amorphous Al2O3 surface at a coverage of 7.2 OH per nm², Mo atom (bonded to 5 Cl, and to O of the surface) of intact adsorbed MoCl5, adsorbed at an areal density of 0.90/nm²
functional: PBEsol ΔSCF on r2SCAN+rVV10 geometries
remark: not checked against measurements; one small patch, and a learned potential made the glass; the surface is metastable, as it has a lower form; less sure, as electrons probably drifted into a level that the hole pulls down; about the mean of a spin-split line; less sure for a transition metal in a compound
Mo 3d5/2 XPS binding-energy shift relative to Mo bonded to 6 C in gas-phase molybdenum hexacarbonyl: 1.76 eV

bare θ-TaN(0001), ending in Ta, Mo atom (in Cl2Mo; bonded to 2 Cl, and to 3 Ta of the surface) of reacted MoCl5 (split into Cl2Mo (on Ta) and 3 × Cl (on Ta)), adsorbed at an areal density of 1.12/nm²
functional: PBEsol ΔSCF on r2SCAN+rVV10 geometries
remark: not checked against measurements; the surface is metastable, as it has a lower form; other products may be lower; less sure for a transition metal in a compound
Mo 3d5/2 core-level shift vs. Mo bonded to 6 C in gaseous molybdenum hexacarbonyl (adsorbate-free surface work function added): -2.38 eV

clean Ge(100)-p(2×2) surface with asymmetric dimers, Mo atom (in MoO2; bonded to 2 O, and to 2 Ge of the surface) of the adsorbed product of the step MoO2Cl* → MoO2* + Cl* (earlier: MoO2Cl2 dissociates at its bond to Cl), adsorbed at an areal density of 0.78/nm²
functional: PBEsol ΔSCF on r2SCAN+rVV10 geometries
remark: not checked against measurements; the product may have lower forms; less sure, as electrons probably drifted into a level that the hole pulls down; less sure for a transition metal in a compound
Mo 3d5/2 XPS chemical shift vs. Mo bonded to 2 O and 2 Cl in MoO2Cl2 vapor: -5.74 eV

clean (110) surface of In0.5Ga0.5As, Mo atom (bonded to 2 O and 2 Cl, and to As of the surface) of intact adsorbed MoO2Cl2, adsorbed at an areal density of 0.69/nm²
functional: PBEsol ΔSCF on r2SCAN+rVV10 geometries
remark: not checked against measurements; the alloy is an ordered stand-in; less sure, as electrons probably drifted into a level that the hole pulls down; less sure for a transition metal in a compound
Mo 3d5/2 XPS chemical shift vs. Mo bonded to 2 O and 2 Cl in MoO2Cl2 vapor: -3.62 eV

hydroxylated monoclinic HfO2(-111) slab carrying 2.3 terminal OH groups, 2.3 bridging OH groups and 2.3 H2O molecules per square nanometer of surface, Mo atom (bonded to 6 C) of intact adsorbed Mo(CO)6, adsorbed at an areal density of 0.76/nm²
functional: r2SCAN ΔSCF on r2SCAN+rVV10 geometries
remark: not checked against measurements; less sure for a transition metal in a compound
Mo 3d5/2 XPS binding-energy shift relative to Mo bonded to 6 C in gas-phase molybdenum hexacarbonyl: -0.45 eV
initial-state part of the Mo 3d5/2 shift (relative to Mo bonded to 6 C in gaseous hexacarbonylmolybdenum): 0.37 eV
final-state (screening) part of the Mo 3d5/2 shift (relative to Mo bonded to 6 C in gaseous hexacarbonylmolybdenum): -0.82 eV

hydroxylated β-Ga2O3(010) at a terminal OH coverage of 5.8 nm⁻² and a bridging OH coverage of 5.8 nm⁻², Mo atom (bonded to 6 F, and to O of the surface) of intact adsorbed MoF6, adsorbed at an areal density of 0.73/nm²
functional: HSE06 ΔSCF on r2SCAN+rVV10 geometries
remark: not checked against measurements; at best metastable, as a reacted form is lower; a bond of the surface opens; less sure, as electrons probably drifted into a level that the hole pulls down; less sure for a transition metal in a compound
Mo 3d5/2 XPS peak shift in binding energy, referenced to Mo with 6 bonded F neighbours in MoF6 vapour: -3.61 eV

clean rutile TiO2(110), Mo atom (in F4Mo; bonded to 4 F, and to 2 O of the surface) of reacted MoF6 (split into F4MoO (with O from the slab, on O and Ti) and 2 × F (on Ti)), adsorbed at an areal density of 0.87/nm²
functional: HSE06 ΔSCF on r2SCAN+rVV10 geometries
remark: not checked against measurements; other products may be lower; less sure, as electrons probably drifted into a level that the hole pulls down; less sure for a transition metal in a compound
Mo 3d5/2 XPS peak shift in binding energy, referenced to Mo with 6 bonded F neighbours in MoF6 vapour: -4.87 eV

pristine Pd(111), Mo atom (in Cl4Mo; bonded to 4 Cl, and to 4 Pd of the surface) of the adsorbed product of the step MoCl5 → MoCl4* + Cl*, adsorbed at an areal density of 0.95/nm²
functional: PBEsol ΔSCF on r2SCAN+rVV10 geometries
remark: not checked against measurements; may be in another magnetic state; the product may have lower forms; less sure for a transition metal in a compound
Mo 3d5/2 core-level shift vs. Mo bonded to 6 C in gaseous molybdenum hexacarbonyl (adsorbate-free surface work function added): -0.79 eV